compound  theory  remark  bond dissociation energy at 0 K [eV]
gas-phase bond fission of COI2 yielding CI2 + O  PBE0-D3(BJ)//ωB97X-D3(BJ)  not checked against measurements  7.39
gas-phase bond fission of SiHF2I yielding SiHF2 + I  B2GP-PLYP-D3(BJ)//ωB97X-D3(BJ)  not checked against measurements  3.31
gas-phase dissociation PH2Et → PHEt + H  B2GP-PLYP-D3(BJ)//ωB97X-D3(BJ)  not checked against measurements  3.35
gas-phase dissociation Ru(CO)(PMe3) → Ru(PMe3) + CO  PBE0-D3(BJ)//ωB97X-D3(BJ)  not checked against measurements; a ground state's spin is unsure  2.44
gas-phase InCl(NH3) fragmentation yielding InCl and NH3  CCSD(T)//ωB97X-D3(BJ)  not checked against measurements  0.41
the gas-phase dissociation ZrCpMe → ZrCp + CH3  PBE0-D3(BJ)//ωB97X-D3(BJ)  not checked against measurements; a ground state's spin is unsure  2.92
gas-phase Fe(CO)4(NH3) fragmentation yielding Fe(CO)3(NH3) and CO  PBE0-D3(BJ)//ωB97X-D3(BJ)  not checked against measurements; the double hybrid and the other functionals disagree  1.11
gas-phase Rh(CO)(N2) fragmentation yielding Rh(N2) and CO  B2GP-PLYP-D3(BJ)//ωB97X-D3(BJ)  not checked against measurements  2.26
gas-phase WF4(NH2) fragmentation yielding WF4 and NH2  ωB97M-V//ωB97X-D3(BJ)  not checked against measurements  3.55
gas-phase bond fission of WOCl4(OH2) yielding WCl4(OH2) + O  ωB97M-V//ωB97X-D3(BJ)  not checked against measurements  5.71
gas-phase Al(SiH3)Cl2 fragmentation yielding AlCl2 and SiH3  CCSD(T)//ωB97X-D3(BJ)  not checked against measurements  3.04
gas-phase RuCl(NH2) fragmentation yielding RuCl and NH2  ωB97M-V//ωB97X-D3(BJ)  not checked against measurements  2.91
the gas-phase dissociation Hf(NMe2) → Hf + NMe2  B2GP-PLYP-D3(BJ)//ωB97X-D3(BJ)  not checked against measurements; an atom's spin-orbit lowering may be too small  4.03
gas-phase dissociation Al(NEtMe)3 → Al(NEtMe)2 + NEtMe  PBE0-D3(BJ)//ωB97X-D3(BJ)  not checked against measurements  3.70
gas-phase bond fission of InOI yielding InI + O  ωB97M-V//ωB97X-D3(BJ)  not checked against measurements  2.23
gas-phase Ni(CO)(PH3) fragmentation yielding Ni(CO) and PH3  B2GP-PLYP-D3(BJ)//ωB97X-D3(BJ)  not checked against measurements  1.70
gas-phase dissociation Ru(allyl)2(CO) → Ru(allyl)2 + CO  PBE0-D3(BJ)//ωB97X-D3(BJ)  not checked against measurements; a ground state's spin is unsure  2.05
gas-phase dissociation B(O)Me → BO + CH3  r2SCAN-D4//ωB97X-D3(BJ)  not checked against measurements  4.60
dissociation of gaseous Pd(OH) into Pd and OH  B2GP-PLYP-D3(BJ)//ωB97X-D3(BJ)  not checked against measurements  2.20
the gas-phase dissociation Mg(iPr)Cl → Mg(iPr) + Cl  CCSD(T)//ωB97X-D3(BJ)  not checked against measurements  4.86
the gas-phase dissociation GaH3(AsH3) → GaH3 + AsH3  r2SCAN-D4//ωB97X-D3(BJ)  not checked against measurements  0.43
the gas-phase dissociation SiMe2(OMe) → SiMe2 + OCH3  CCSD(T)//ωB97X-D3(BJ)  not checked against measurements  3.78
gas-phase dissociation V(vinyl)Cl3 → VCl3 + C2H3  r2SCAN-D4//ωB97X-D3(BJ)  not checked against measurements  2.28
the gas-phase dissociation IrCl(CO)2 → Ir(CO)2 + Cl  CCSD(T)//ωB97X-D3(BJ)  not checked against measurements; includes a large, rough spin-orbit shift  3.93
gas-phase bond fission of RhCl4 yielding RhCl3 + Cl  B2GP-PLYP-D3(BJ)//ωB97X-D3(BJ)  not checked against measurements; a ground state's spin is unsure  2.04
gas-phase dissociation GeCl3(OiPr) → GeCl2(OiPr) + Cl  B2GP-PLYP-D3(BJ)//ωB97X-D3(BJ)  not checked against measurements  3.86
gas-phase dissociation Ga(allyl)Me → Ga(allyl) + CH3  ωB97M-V//ωB97X-D3(BJ)  not checked against measurements  1.15
the gas-phase dissociation ReI4 → ReI3 + I  PBE0-D3(BJ)//ωB97X-D3(BJ)  not checked against measurements  2.25
the gas-phase dissociation IrCl(CO)2 → IrCl(CO) + CO  PBE0-D3(BJ)//ωB97X-D3(BJ)  not checked against measurements; includes a large, rough spin-orbit shift  2.68
gas-phase bond fission of TiCl2(NH2)2 yielding TiCl(NH2)2 + Cl  r2SCAN-D4//ωB97X-D3(BJ)  not checked against measurements  4.49
the gas-phase dissociation IrCp(OH2) → Ir(OH2) + Cp  B2GP-PLYP-D3(BJ)//ωB97X-D3(BJ)  not checked against measurements; includes a large, rough spin-orbit shift; a ground state's spin is unsure  3.64
the gas-phase dissociation Pt(C2H4)(CO)2 → Pt(C2H4)(CO) + CO  r2SCAN-D4//ωB97X-D3(BJ)  not checked against measurements  1.62